Task: estimate the r²SCAN+rVV10 result for a (02-21) slab of Tl3AsSe3 (thallium arsenic selenide) (space group R3m).
Answer: γ_surf 0.31 J/m^2

Task: estimate the r²SCAN result for the (1-11) surface of CaHf4O9 (space group P-1).
Answer: γ_surf 1.07 J/m^2

Q: What does r²SCAN give for Sr12GdBi10Cu12ScS36(11-1) (space group Pm) (remark: perhaps lowered by a distortion)?
A: The γ_surf is 0.50 J/m^2.

Q: What does r²SCAN+U give for Mg3CdV2F12(100) (space group Cmm2)?
A: The γ_surf is 0.68 J/m^2.

Task: estimate the r²SCAN result for YOsIr(301) (space group Imma).
Answer: γ_surf 2.22 J/m^2

Q: What does r²SCAN+rVV10 give for Ca3Sc8In3S16(10-12) (space group P63/mmc) (remark: perhaps lowered by a distortion)?
A: The γ_surf is 0.77 J/m^2.

Q: What does r²SCAN give for the (20-1) surface of La2O2(CO3) (space group C2/c)?
A: The γ_surf is 0.88 J/m^2.

Q: What does r²SCAN give for Sc(SH)S(01-12) (space group P3m1)?
A: The γ_surf is 0.40 J/m^2.

Q: What does r²SCAN+rVV10 give for Ga15PbSnSb15(01-12) (space group R3m) (remark: perhaps lowered by a distortion)?
A: The γ_surf is 0.77 J/m^2.

Q: What does r²SCAN+rVV10 give for rhombohedral elemental antimony(01-12)?
A: The γ_surf is 0.44 J/m^2.

Task: estimate the r²SCAN result for LaAlBr6(33-1) (space group C2/c) (remark: perhaps lowered by a distortion).
Answer: γ_surf 0.06 J/m^2

Q: What does r²SCAN give for LiScHf5Zr14O39(010) (space group P1)?
A: The γ_surf is 1.34 J/m^2.